Computed values

PW91 run on ordered TiGa0.5Al0.5 (#47), V_Ga^{×}, 32-atom cell, from the pure elements (remark: doubtful: it includes the strain energy of another functional's geometry) finished: defect formation energy = 2.67 eV
DFT-LDA run on Ti4CrMoN6 (#12) (remark: doubtful: it includes the strain energy of another functional's geometry) finished: enthalpy of formation = -1.94 eV per atom